Computed values

DFT-HSE06 run on AlBa₃S₄Cl in Pnma, no. 62 finished: computed direct gap Eg^dir = 4.37 eV, computed band gap including spin-orbit coupling = 4.23 eV
DFT-HSE06 run on CoMg₂NaH₈ in P3̄m1, no. 164 finished: computed direct gap Eg^dir = 3.86 eV, computed band gap including spin-orbit coupling = 3.04 eV
DFT-HSE06 run on C₁₈H₁₉BrO₂ in P2₁, no. 4 finished: computed direct gap Eg^dir = 3.77 eV, computed band gap including spin-orbit coupling = 3.73 eV
DFT-HSE06 run on CdKGeBr₅ in C2/c, no. 15 finished: computed direct gap Eg^dir = 3.12 eV, computed band gap including spin-orbit coupling = 2.94 eV
DFT-r2SCAN run on ErTb₂N₃ in P3̄m1, no. 164 (remark: 4f levels left out) finished: computed direct gap Eg^dir = 0.71 eV
DFT-HSE06 run on ULiCsP₂S₈ in R3̄c, no. 167 finished: computed direct gap Eg^dir = 2.72 eV
r2SCAN+rVV10 run on CdGdCsS₃ in Cmcm, no. 63 finished: computed direct gap Eg^dir = 3.08 eV
DFT-HSE06 run on SrY2IrO6 in P21/c finished: computed direct gap Eg^dir = 1.76 eV
DFT-HSE06 run on Cr₂FeS₄ in C2/m, no. 12 finished: computed direct gap Eg^dir = 1.94 eV
DFT-HSE06 run on VC₂O₆ in I4̄2d, no. 122 finished: computed direct gap Eg^dir = 2.34 eV
r2SCAN+rVV10 run on C₁₀H₆Cl₄O₂P₂ in P2₁, no. 4 finished: computed direct gap Eg^dir = 2.96 eV
DFT-HSE06 run on Cr₂KCs₃Br₉ in P3̄m1, no. 164 finished: computed direct gap Eg^dir = 0.45 eV